Calculated properties

Compound & Space group & Method & Remark & Formation energy from the elements [eV atom⁻¹] \\
\hline
tetragonal Al1 Ir1 Li2 & I4/mmm & DFT-r2SCAN & - & -0.38 \\
Ta2AlWN2 & P21/m & DFT-r2SCAN & - & -0.75 \\
hexagonal Cu4 Ge1 Si1 Zr3 & P-6 & DFT-HSE06 & doubtful: it includes the strain energy of another functional's geometry & -0.55 \\
hexagonal Pb1 S1 Se1 Zn1 & P6$_{3}$mc & MACE-MPA-0 (machine-learned potential) & - & -0.53 \\
tetragonal Mg4 Sr3 Y1 & P4/mmm & DFT-HSE06 & - & -0.05 \\
YCu2Sn2 & P4/nmm & DFT-HSE06 & - & -0.42 \\
rhombohedral Lu$_{6}$MoO$_{12}$ & R-3 & DFT-r2SCAN & - & -3.57 \\
W3MoSi8 & Cmmm & DFT-r2SCAN & - & -0.34 \\